Calculated properties

crystal, case, functional, remark, E_TS relative to the separated reactants [eV], energy barrier with respect to the adsorbed state [eV], "transition-state destabilization by the inhibitor (positive if raised), inhibited minus uninhibited surface at their respective best sites [eV]"
a-HfO2 (6.7 OH/nm²), "reaction O-H* + LaCp3 → O-La(C5H5)2* + CpH (LaCp3 = tris(cyclopentadienyl)lanthanum) at a full inhibitor layer of aniline (bound by aniline + OH* → C6H6N* + H2O; 4.2 per nm²), less one molecule per cell,, supercell area of 1.19 nm²", rev-vdW-DF2//r²SCAN+rVV10, "not checked against measurements; a surface atom is drawn up, over an unknown barrier; an unconfirmed saddle; one patch of a glass that a learned potential made", 1.05, 1.98, 1.92